Ba6Te5S [C2/m] | r2SCAN+rVV10 | electron effective mass mn* (density of states) 1.0 m_e | effective density of states for electrons at T = 300 K 2.5e+19 per cm³ | energy separation between the two lowest conduction bands 0.36 eV | effective mass (holes) 0.72 m_e | density-of-states mass md* for holes 1.5 m_e | VB effective density of states at 300 K 4.5e+19 per cm³
AcAgNa2Cl6 [R3] | r2SCAN+rVV10 | electron effective mass mn* (density of states) 0.45 m_e | effective density of states for electrons at T = 300 K 7.5e+18 per cm³ | energy separation between the two lowest conduction bands 1.04 eV | effective mass (holes) 7.2 m_e | density-of-states mass md* for holes 12 m_e | VB effective density of states at 300 K 1e+21 per cm³
Cr5AgS8 [P21/m] | DFT (r2SCAN) | electron effective mass mn* (density of states) 3.0 m_e | effective density of states for electrons at T = 300 K 1.3e+20 per cm³ | energy separation to the next conduction band of the same spin 0.04 eV | effective mass (holes) 2.3 m_e | density-of-states mass md* for holes 2.8 m_e | VB effective density of states at 300 K 1.2e+20 per cm³
AgHf2P3O12 [R-3c] | DFT (r2SCAN) | electron effective mass mn* (density of states) 0.76 m_e | effective density of states for electrons at T = 300 K 1.7e+19 per cm³ | energy separation between the two lowest conduction bands 0.67 eV | effective mass (holes) 4.4 m_e | density-of-states mass md* for holes 7.4 m_e | VB effective density of states at 300 K 5.1e+20 per cm³
NiRb4SbCl12 [Cmmm] | r2SCAN+U+rVV10 | electron effective mass mn* (density of states) 3.8 m_e | effective density of states for electrons at T = 300 K 1.9e+20 per cm³ | energy separation to the next conduction band of the same spin 0.51 eV | spin splitting between the conduction band edges 0.37 eV | effective mass (holes) 4.1 m_e | density-of-states mass md* for holes 4.5 m_e
Ru2Ba4Na2O11 [Amm2] | DFT (r2SCAN) | electron effective mass mn* (density of states) 5.3 m_e | effective density of states for electrons at T = 300 K 3.1e+20 per cm³ | energy separation to the next conduction band of the same spin 0.60 eV | effective mass (holes) 6.3 m_e | density-of-states mass md* for holes 8.4 m_e | VB effective density of states at 300 K 6.1e+20 per cm³
PtPbO2 [Imma] | DFT (r2SCAN) | electron effective mass mn* (density of states) 2.1 m_e | effective density of states for electrons at T = 300 K 7.4e+19 per cm³ | energy separation between the two lowest conduction bands 0.43 eV | effective mass (holes) 0.37 m_e | density-of-states mass md* for holes 0.36 m_e | VB effective density of states at 300 K 5.3e+18 per cm³
AlScO3 [R-3] | DFT (r2SCAN) | electron effective mass mn* (density of states) 11 m_e | effective density of states for electrons at T = 300 K 9.3e+20 per cm³ | energy separation between the two lowest conduction bands 0.07 eV | effective mass (holes) 3.9 m_e | density-of-states mass md* for holes 14 m_e | VB effective density of states at 300 K 1.3e+21 per cm³
SbO2F [Pnna] | DFT (r2SCAN) | electron effective mass mn* (density of states) 0.47 m_e | effective density of states for electrons at T = 300 K 8.2e+18 per cm³ | energy separation between the two lowest conduction bands 1.79 eV | effective mass (holes) 3.4 m_e | density-of-states mass md* for holes 5.8 m_e | VB effective density of states at 300 K 3.5e+20 per cm³
C24H34Cl4N2O4Ti [P-1] | r2SCAN+rVV10 | electron effective mass mn* (density of states) 5.6 m_e | effective density of states for electrons at T = 300 K 3.3e+20 per cm³ | energy separation between the two lowest conduction bands 0.00 eV | effective mass (holes) 11 m_e | density-of-states mass md* for holes 9.2 m_e | VB effective density of states at 300 K 7e+20 per cm³
NbMnCa2O6 [P21/c] | r2SCAN+U | electron effective mass mn* (density of states) 0.66 m_e | effective density of states for electrons at T = 300 K 1.4e+19 per cm³ | energy separation to the next conduction band of the same spin 0.34 eV | effective mass (holes) 0.91 m_e | density-of-states mass md* for holes 2.7 m_e | VB effective density of states at 300 K 1.1e+20 per cm³
TiSrF5 [C2/c] | r2SCAN+U | electron effective mass mn* (density of states) 20 m_e | effective density of states for electrons at T = 300 K 2.3e+21 per cm³ | energy separation to the next conduction band of the same spin 0.09 eV | density-of-states mass md* for holes 28 m_e | VB effective density of states at 300 K 3.7e+21 per cm³
Zn2GdNdAs2O2 [P4mm] | DFT (r2SCAN) | electron effective mass mn* (density of states) 0.34 m_e | effective density of states for electrons at T = 300 K 5e+18 per cm³ | energy separation to the next conduction band of the same spin 0.16 eV | effective mass (holes) 0.42 m_e | density-of-states mass md* for holes 2.1 m_e | VB effective density of states at 300 K 7.6e+19 per cm³
Cs3Na3PbBr8 [R-3m] | r2SCAN+rVV10 | electron effective mass mn* (density of states) 0.92 m_e | effective density of states for electrons at T = 300 K 2.2e+19 per cm³ | energy separation between the two lowest conduction bands 0.44 eV | effective mass (holes) 2.9 m_e | density-of-states mass md* for holes 7.7 m_e | VB effective density of states at 300 K 5.4e+20 per cm³
RbTi2Br6 [C2/m] | r2SCAN+U+rVV10 | electron effective mass mn* (density of states) 3.1 m_e | effective density of states for electrons at T = 300 K 1.3e+20 per cm³ | energy separation to the next conduction band of the same spin 0.89 eV | spin splitting between the conduction band edges 1.69 eV | effective mass (holes) 3.9 m_e | density-of-states mass md* for holes 6.1 m_e
NaRaCuF6 [P312] | DFT (r2SCAN) | electron effective mass mn* (density of states) 23 m_e | effective density of states for electrons at T = 300 K 2.7e+21 per cm³ | energy separation to the next conduction band of the same spin 0.00 eV | effective mass (holes) 40 m_e | density-of-states mass md* for holes 21 m_e | VB effective density of states at 300 K 2.5e+21 per cm³
Rb4SiS4 [P42/nmc] | r2SCAN+rVV10 | electron effective mass mn* (density of states) 0.37 m_e | effective density of states for electrons at T = 300 K 5.7e+18 per cm³ | energy separation between the two lowest conduction bands 0.28 eV | effective mass (holes) 8.0 m_e | density-of-states mass md* for holes 9.4 m_e | VB effective density of states at 300 K 7.2e+20 per cm³
Mn2K3Br2F5 [I4/mmm] | r2SCAN+U | electron effective mass mn* (density of states) 0.47 m_e | effective density of states for electrons at T = 300 K 8.1e+18 per cm³ | energy separation to the next conduction band of the same spin 0.83 eV | effective mass (holes) 8.1 m_e | density-of-states mass md* for holes 9.5 m_e | VB effective density of states at 300 K 7.3e+20 per cm³
PbLiNaF6 [P-31c] | DFT (r2SCAN) | electron effective mass mn* (density of states) 1.0 m_e | effective density of states for electrons at T = 300 K 2.7e+19 per cm³ | energy separation between the two lowest conduction bands 0.39 eV | effective mass (holes) 21 m_e | density-of-states mass md* for holes 31 m_e | VB effective density of states at 300 K 4.3e+21 per cm³
Au2KCs3O [Immm] | DFT (r2SCAN) | electron effective mass mn* (density of states) 0.92 m_e | effective density of states for electrons at T = 300 K 2.2e+19 per cm³ | energy separation between the two lowest conduction bands 0.22 eV | effective mass (holes) 1.1 m_e | density-of-states mass md* for holes 4.6 m_e | VB effective density of states at 300 K 2.5e+20 per cm³
C5H12AlN [P21/c] | r2SCAN+rVV10 | electron effective mass mn* (density of states) 2.8 m_e | effective density of states for electrons at T = 300 K 1.2e+20 per cm³ | energy separation between the two lowest conduction bands 0.00 eV | effective mass (holes) 2.0 m_e | density-of-states mass md* for holes 2.2 m_e | VB effective density of states at 300 K 8e+19 per cm³
Al2MgGeO6 [C2/c] | DFT (r2SCAN) | electron effective mass mn* (density of states) 0.45 m_e | effective density of states for electrons at T = 300 K 7.6e+18 per cm³ | energy separation between the two lowest conduction bands 2.04 eV | effective mass (holes) 3.1 m_e | density-of-states mass md* for holes 3.5 m_e | VB effective density of states at 300 K 1.6e+20 per cm³
MnY3O6 [Cmc21] | r2SCAN+U | electron effective mass mn* (density of states) 18 m_e | effective density of states for electrons at T = 300 K 2e+21 per cm³ | energy separation to the next conduction band of the same spin 1.82 eV | effective mass (holes) 7.5 m_e | density-of-states mass md* for holes 6.4 m_e | VB effective density of states at 300 K 4e+20 per cm³
TaPr3O7 [Cmcm] | DFT (r2SCAN) | electron effective mass mn* (density of states) 8.0 m_e | effective density of states for electrons at T = 300 K 5.6e+20 per cm³ | energy separation between the two lowest conduction bands 0.21 eV | effective mass (holes) 1.9 m_e | density-of-states mass md* for holes 2.5 m_e | VB effective density of states at 300 K 9.7e+19 per cm³